Compound	System	Method	Remark	Ground-state Bader charge of Hf [e]	Bader charge of Hf with the core hole (hole charge included) [e]	Number of electrons gained by the adsorbate on core-hole formation from Bader analysis, which overestimates the charge transfer
hydroxylated monoclinic HfO2(-111), with 2.3 terminal OH and 2.3 bridging OH per nm²	Hf atom (in C3H9HfNO; bonded to N and O, and to 3 O of the surface) of the adsorbed product of the step (O)2Hf(NEtMe)2* + H2O → (O)2Hf(NEtMe)(OH)* + HNEtMe (earlier: Hf(NEtMe)4 binds at O-H and loses NEtMe as HNEtMe, then the grafted group loses NEtMe as HNEtMe to another O-H), coverage 0.76 per nm²	r2SCAN on r2SCAN+rVV10 geometries	the product may have lower forms	2.48	2.57	0.51